Calculated properties

r2SCAN predicts that the 24 Zn atoms in reduced-density amorphous InGaZnO4 (ρ = 5.24 g cm⁻³) (defect-free, quenched sample 4) (remark: not checked against measurements; a learned potential made the glass) has a standard deviation over atoms of the initial-state Zn 1s shift of 0.32 eV, a lowest initial-state Zn 1s binding-energy shift (relative to their mean) of -0.42 eV and a highest initial-state Zn 1s binding-energy shift (relative to their mean) of 0.79 eV.